Calculated properties

r2SCAN+U gives NiCrO4 (Cmcm) a Ni 3d orbital occupancy per atom of 8.1, a VBM-referenced center of mass of the occupied Ni 3d partial DOS of -2.52 eV, a Cr 3d orbital occupancy per atom of 3.9, a VBM-referenced center of mass of the occupied Cr 3d partial DOS of -4.07 eV, an O 2p orbital occupancy per atom of 4.8 and a VBM-referenced center of mass of the occupied O 2p partial DOS of -2.85 eV.